| compound | space group | case | method | surface energy [J/m²] |
|---|---|---|---|---|
| CdZnGe2P4(100) surface | I-4 | - | r2SCAN+rVV10 | 0.95 |
| ZnSiP2(001) surface | P-4m2 | - | r2SCAN | 1.00 |
| NbSbO5 | C2/c | (110) surface | r2SCAN+rVV10 | 1.14 |
| Ti3V2Ge3 | P63/mcm | (10-10) surface | r2SCAN | 2.06 |
| Ni5Si | Cmmm | (151) surface | r2SCAN | 2.30 |
| SmSc(BO3)2(01-12) surface | R-3 | - | r2SCAN | 0.92 |
| LiNbO3-type MgSnO3(11-20) surface | - | - | r2SCAN | 1.78 |
| μ-Nb6Co7(0001) surface | R-3m | - | r2SCAN+rVV10 | 2.94 |
| Sr4Mn3O10(010) surface | Cmce | - | r2SCAN+U | 0.88 |
| NiAs-type PtSn | P63/mmc | (21-30) surface | r2SCAN | 1.12 |
| Hf3PtN(101) surface | Pnma | - | r2SCAN | 2.20 |
| HfZr(11-24) surface | P-6m2 | - | r2SCAN | 1.93 |
| HfTi2N(041) surface | Cmmm | - | r2SCAN | 2.36 |
| NbW5 | Cmmm | (133) surface | r2SCAN+rVV10 | 3.96 |
| Nb3Mo3SnGe(0001) surface | R3 | - | r2SCAN | 2.49 |
| BaBiBS4 | C2/m | (001) surface | r2SCAN | 0.16 |